The (001) surface of Cs2BaI4 (space group C2/m) (9.3 Å film) was studied in HSE12, where its valence band maximum below the vacuum level equals 6.25 eV. Within DFT-PBEsol, the (010) facet of CdZn3S4 (space group Cm, #8) (film thickness 7.7 Å) is found to have a valence band maximum below the vacuum level of 6.15 eV. Within MACE-MPA-0 (machine-learned potential), Ni12AlAs3 (space group P4/mmm, #123) is found to have a heat of formation of -0.24 eV/atom. The (010) surface of Si3Ge2Sn (space group Cm) (8.0 Å film, hydrogen-capped) was studied in rSCAN, where its electron affinity χ equals 3.43 eV. Zr2Si (space group I4/mmm) was studied in r2SCAN+rVV10, where its average DOS within approximately ±0.2 eV of the Fermi level equals 0.560 states/eV per atom. Within evGW0@r2SCAN, Ti2FePdSb2 (space group I-42d) is found to have a calculated VBM–CBM gap of 0.87 eV. A neutral vacant P site (site 4 of 4) in In2GaP2As (space group Pm, #6) (calculated in a cell of 24 atoms) was studied in DFT-HSE06, where its calculated largest E_g near the Fermi energy equals 0.472 eV and its calculated HOMO-LUMO gap equals 0.000 eV. Vanadium substituting for Ti in Ti3FeAl3Si2 (space group P-62m, #189) (5.56% V doping) was studied in DFT-HSE06 (remark: doubtful: the cell isn't fully relaxed), where its average DOS within approximately ±0.4 eV of the Fermi level equals 0.448 states/eV per atom. Within WC, the (001) facet of Ir2Ni (space group I4/mmm, #139) (film thickness 21.6 Å) is found to have an average DOS within approximately ±0.2 eV of the Fermi level of 1.387 states/eV per atom. Within PET-MAD-S 1.6 (machine-learned potential), Cd substituting for Ta (site 1 of 2) in 6R-tantalum diselenide (space group R3m, #160) (1 of 8 replaced) (remark: doubtful: it includes the strain energy of another functional's geometry) is found to have a substitution energy E_sub of 2.35 eV. An isolated sheet of Ca2SCl2 (space group R-3m, #166) (3 ML) was studied in HSE06+D3, where its calculated VBM–CBM gap equals 4.92 eV. A neutral vacant Nb site in NbWS4 (space group P1, #1) (calculated in a cell of 36 atoms) was studied in DFT-r2SCAN, where its average DOS within approximately ±0.4 eV of the Fermi level equals 0.484 states/eV per atom. Within DFT-PBEsol, the (110) surface of RuRh2Ga3 (space group P4/mmm) (8.5 Å film) is found to have an electron work function of 4.87 eV. Within DFT-r2SCAN, a neutral vacant Ba site (14-fold site) in Ba3Au (space group Cmcm, #63) (Au-rich limit, 24-atom supercell) is found to have a formation enthalpy of 0.77 eV. TiFeAs (space group P-62m, #189) was studied in DFT-PBEsol, where its average DOS within approximately ±0.4 eV of the Fermi level equals 0.832 states/eV per atom. Within DFT-HSE06, NaLiMgTe2 (space group Cm, #8) is found to have an elastic Debye temperature θ_D of 202.5 K.